Simulation summary

DFT (r2SCAN) run on amorphous InGaZnO4, metal with a share of the trapped electrons at interstitial H (charge -1; with two electrons trapped on metals) (remark: such values missed their lab check, which had only other elements; a learned potential made the glass; some sites may ionize in a larger cell; some sites aren't minima in HSE06; most sites include a lasting rearrangement of the glass; most sites are probably less stable than at charge +1) finished: unsigned ¹¹⁵In QCC (C_Q), avg. of the 32 sites with In–O CN of 4 = 268 MHz, unsigned ¹¹⁵In QCC (C_Q), avg. of the 14 sites with In–O CN of 5 = 208 MHz
DFT (r2SCAN) run on amorphous In-Ga-O with In:Ga = 3:1, nearest metal to an H on metal at an O vacancy holding one H (charge +1) (remark: such values missed their lab check, which had only other elements; a learned potential made the glass; some sites include a lasting rearrangement of the glass) finished: 5-site mean of the magnitude of C_Q = eQV_zz/h for In-115 where the atom in question is In = 262 MHz, min abs(C_Q) for ¹¹⁵In over 5 sites where that atom is In = 120 MHz, magnitude of the ¹¹⁵In NQCC C_Q, highest of 5 In-occupied sites = 512 MHz, 1σ spread in the magnitude of C_Q(¹¹⁵In) across 5 In sites = 148 MHz
LAK on r2SCAN geometries run on amorphous In-Zn-O with In:Zn = 1:2, metal with a share of the trapped electrons at interstitial H (charge -1; with two electrons trapped on metals) (remark: such values missed their lab check, which had only other elements; a learned potential made the glass; most sites may ionize in a larger cell; some sites include a lasting rearrangement of the glass; most sites are probably less stable than at charge +1) finished: 9-site mean of the magnitude of C_Q = eQV_zz/h for In-115 where the atom in question is In = 304 MHz, min abs(C_Q) for ¹¹⁵In over 9 sites where that atom is In = 214 MHz, magnitude of the ¹¹⁵In NQCC C_Q, highest of 9 In-occupied sites = 508 MHz, 1σ spread in the magnitude of C_Q(¹¹⁵In) across 9 In sites = 99 MHz
HSE06 on r2SCAN geometries run on amorphous In-Zn-O with In:Zn = 5:1, metal with a share of the trapped electrons at interstitial H (charge -1; with two electrons trapped on metals) (remark: such values missed their lab check, which had only other elements; a learned potential made the glass; most sites may ionize in a larger cell; most sites include a lasting rearrangement of the glass; most sites are probably less stable than at charge +1) finished: unsigned ¹¹⁵In QCC (C_Q), avg. of the 6 sites with In–O CN of 5 = 249 MHz
HSE06 on r2SCAN geometries run on amorphous In-Ga oxide (In:Ga = 1:2), metal with a share of the trapped electrons at an O vacancy holding one H (charge -1; with two electrons trapped on metals) (remark: such values missed their lab check, which had only other elements; a learned potential made the glass; some sites may ionize in a larger cell; most sites are probably less stable than at charge +1) finished: 8-site mean of the magnitude of C_Q = eQV_zz/h for In-115 where the atom in question is In = 312 MHz, min abs(C_Q) for ¹¹⁵In over 8 sites where that atom is In = 190 MHz, magnitude of the ¹¹⁵In NQCC C_Q, highest of 8 In-occupied sites = 517 MHz, 1σ spread in the magnitude of C_Q(¹¹⁵In) across 8 In sites = 107 MHz
LAK on r2SCAN geometries run on amorphous In-Ga-Zn oxide (In:Ga:Zn = 5:1:6), metal atom (of those within 4 Å) whose 1s level changes most at an O vacancy (charge +2) (remark: such values missed their lab check, which had only other elements; a learned potential made the glass; some sites aren't minima in HSE06; some sites include a lasting rearrangement of the glass) finished: 8-site mean of the magnitude of C_Q = eQV_zz/h for In-115 where the atom in question is In = 321 MHz, min abs(C_Q) for ¹¹⁵In over 8 sites where that atom is In = 171 MHz, magnitude of the ¹¹⁵In NQCC C_Q, highest of 8 In-occupied sites = 583 MHz, 1σ spread in the magnitude of C_Q(¹¹⁵In) across 8 In sites = 139 MHz, unsigned ¹¹⁵In QCC (C_Q), avg. of the 4 sites with In–O CN of 4 = 403 MHz, unsigned ¹¹⁵In QCC (C_Q), avg. of the 3 sites with In–O CN of 5 = 237 MHz
DFT (r2SCAN) run on In-Ga-Zn oxide (amorphous, 5:1:3 metal atomic ratio), nearest metal to an H on metal at an O vacancy holding two H (charge 0) (remark: such values missed their lab check, which had only other elements; a learned potential made the glass; some sites include a lasting rearrangement of the glass) finished: 6-site mean of the magnitude of C_Q = eQV_zz/h for In-115 where the atom in question is In = 284 MHz, min abs(C_Q) for ¹¹⁵In over 6 sites where that atom is In = 182 MHz, magnitude of the ¹¹⁵In NQCC C_Q, highest of 6 In-occupied sites = 441 MHz, 1σ spread in the magnitude of C_Q(¹¹⁵In) across 6 In sites = 104 MHz
LAK on r2SCAN geometries run on amorphous In-Ga-Zn oxide (In:Ga:Zn = 4:1:1), nearest metal to an H on metal at interstitial H (charge -1) (remark: such values missed their lab check, which had only other elements; a learned potential made the glass; some sites aren't minima in HSE06; some sites include a lasting rearrangement of the glass; most sites probably have a lower form) finished: 11-site mean of the magnitude of C_Q = eQV_zz/h for In-115 where the atom in question is In = 258 MHz, min abs(C_Q) for ¹¹⁵In over 11 sites where that atom is In = 166 MHz, magnitude of the ¹¹⁵In NQCC C_Q, highest of 11 In-occupied sites = 376 MHz, 1σ spread in the magnitude of C_Q(¹¹⁵In) across 11 In sites = 64 MHz, size of the quadrupole coupling C_Q of ¹¹⁵In (mean over the 5 sites where it's bonded to 4 O and 1 H) = 235 MHz, size of the quadrupole coupling C_Q of ¹¹⁵In (mean over the 6 sites where it's bonded to 5 O and 1 H) = 277 MHz
LAK on r2SCAN geometries run on In-Ga-Zn oxide (amorphous, 10:1:1 metal atomic ratio), metal atom (of those within 4 Å) whose 1s level changes most at an O vacancy (charge +2) (remark: such values missed their lab check, which had only other elements; a learned potential made the glass; some sites aren't minima in HSE06; some sites include a lasting rearrangement of the glass) finished: 16-site mean of the magnitude of C_Q = eQV_zz/h for In-115 where the atom in question is In = 273 MHz, min abs(C_Q) for ¹¹⁵In over 16 sites where that atom is In = 95 MHz, magnitude of the ¹¹⁵In NQCC C_Q, highest of 16 In-occupied sites = 541 MHz, 1σ spread in the magnitude of C_Q(¹¹⁵In) across 16 In sites = 126 MHz
DFT (r2SCAN) run on In-Ga-Zn oxide (amorphous, 2:2:1 metal atomic ratio), metal with a share of the trapped electrons at interstitial H (charge -1; with two electrons trapped on metals) (remark: such values missed their lab check, which had only other elements; a learned potential made the glass; some sites may ionize in a larger cell; some sites aren't minima in HSE06; some sites include a lasting rearrangement of the glass; most sites are probably less stable than at charge +1) finished: 39-site mean of the magnitude of C_Q = eQV_zz/h for In-115 where the atom in question is In = 260 MHz, min abs(C_Q) for ¹¹⁵In over 39 sites where that atom is In = 114 MHz, magnitude of the ¹¹⁵In NQCC C_Q, highest of 39 In-occupied sites = 468 MHz, 1σ spread in the magnitude of C_Q(¹¹⁵In) across 39 In sites = 81 MHz, unsigned ¹¹⁵In QCC (C_Q), avg. of the 10 sites with In–O CN of 3 = 306 MHz, unsigned ¹¹⁵In QCC (C_Q), avg. of the 18 sites with In–O CN of 4 = 260 MHz
DFT (r2SCAN) run on In-Ga-Zn oxide (amorphous, 4:2:3 metal atomic ratio), metal atom (of those within 4 Å) whose 1s level changes most at an O vacancy (charge +2) (remark: such values missed their lab check, which had only other elements; a learned potential made the glass; some sites include a lasting rearrangement of the glass) finished: 8-site mean of the magnitude of C_Q = eQV_zz/h for In-115 where the atom in question is In = 253 MHz, min abs(C_Q) for ¹¹⁵In over 8 sites where that atom is In = 166 MHz, magnitude of the ¹¹⁵In NQCC C_Q, highest of 8 In-occupied sites = 360 MHz, 1σ spread in the magnitude of C_Q(¹¹⁵In) across 8 In sites = 65 MHz, unsigned ¹¹⁵In QCC (C_Q), avg. of the 3 sites with In–O CN of 4 = 230 MHz, unsigned ¹¹⁵In QCC (C_Q), avg. of the 5 sites with In–O CN of 5 = 267 MHz
DFT (r2SCAN) run on In-Ga-Zn oxide (amorphous, 2:1:1 metal atomic ratio), nearest metal to an H on metal at interstitial H (charge -1) (remark: such values missed their lab check, which had only other elements; a learned potential made the glass; some sites include a lasting rearrangement of the glass; most sites probably have a lower form) finished: 10-site mean of the magnitude of C_Q = eQV_zz/h for In-115 where the atom in question is In = 244 MHz, min abs(C_Q) for ¹¹⁵In over 10 sites where that atom is In = 150 MHz, magnitude of the ¹¹⁵In NQCC C_Q, highest of 10 In-occupied sites = 398 MHz, 1σ spread in the magnitude of C_Q(¹¹⁵In) across 10 In sites = 72 MHz, size of the quadrupole coupling C_Q of ¹¹⁵In (mean over the 3 sites where it's bonded to 4 O and 1 H) = 256 MHz, size of the quadrupole coupling C_Q of ¹¹⁵In (mean over the 6 sites where it's bonded to 5 O and 1 H) = 245 MHz